First-principles data

YPt4GaAl2 [R-3m] by DFT (r2SCAN) → ρλ product along the least favorable axis 40.3 ×10⁻¹⁶ Ω m²
CsPaI6 [R-3m] by r²SCAN+rVV10 → basal-plane hole effective mass 0.71 m₀, effective hole mass along the crystallographic c axis 1.8 m₀
NaAu3HfTe4 [P-43m] by r²SCAN+rVV10 shifted to the HSE06 gap → static refractive index n(0) 2.92, ε_inf 8.52, refractive index at 589 nm 3.45, direct absorption edge (α = 1 μm⁻¹) 1.68 eV, calculated offset of the absorption onset above the band gap 0.26 eV, direct absorption edge (α = 10 μm⁻¹) 2.32 eV
DyCr4Al8 [I4/mmm] by DFT (r2SCAN) → bulk elastic modulus 98 GPa
ZnV2O(PO4)2 [Pnma] by hybrid DFT (HSE06) → maximum absolute local magnetic moment on V (atomic-sphere integration) 1.56 μB
La2AlSb4 [P-4m2] by r²SCAN+rVV10 (remark: metallic, and in good metals electrons carry most of the heat) → ratio of bulk to shear moduli (K/G) 1.74, speed of sound (longitudinal) 4.06 km s⁻¹, transverse elastic wave velocity vt 2.31 km s⁻¹, average speed of sound 2.57 km s⁻¹, θ_Debye 248 K, glass limit of κ_lat 0.51 W m⁻¹ K⁻¹
B2AsP [P-4m2] by r²SCAN shifted to the HSE06 gap → calculated offset of the absorption onset above the band gap 1.68 eV, direct absorption edge (α = 10 μm⁻¹) 4.15 eV, coefficient of direct absorption for 589 nm light 0.12 per μm, ideal solar cell efficiency for a 0.5 μm thick absorber with direct absorption only 6.4 %
La6Si2Bi [Immm] by DFT (r2SCAN) → plasma frequency 1.62 eV, RMS Fermi velocity 2.15 ×10⁵ m/s, product of resistivity and mean free path 43.3 ×10⁻¹⁶ Ω m², min. plasma freq. 1.55 eV, plasma frequency along the direction where it is highest 1.68 eV, ρλ along the most favorable axis 40.4 ×10⁻¹⁶ Ω m²
Cu3TiTe3Se [R3m] by r²SCAN+rVV10 → wavelength at the reflectance minimum 420 nm, dip reflectivity R_dip 30 %
Mo4O11 [Cc] by r²SCAN+U → electron density-of-states effective mass 2.2 m₀, Nc at 300 K 8.4e+19 per cm³, energy difference from the first conduction band to the next with the same spin 0.00 eV, energy separation to the opposite-spin conduction band minimum 0.04 eV, hole mass 1.6 m₀, hole density-of-states effective mass 3.8 m₀
EuNpO4 [R-3m] by r²SCAN+U → plasma frequency 0.55 eV, RMS Fermi velocity 0.81 ×10⁵ m/s, product of resistivity and mean free path 171 ×10⁻¹⁶ Ω m², min. plasma freq. 0.26 eV, plasma frequency along the direction where it is highest 0.65 eV, ρλ along the most favorable axis 127 ×10⁻¹⁶ Ω m²
PbCl4 [C2/c] by r²SCAN+rVV10 shifted to the HSE06 gap → static refractive index n(0) 1.97, ε_inf 3.86, refractive index at 589 nm 2.08, Δn(λ → ∞) 0.013, Δn(589 nm) 0.015, Vd 8.6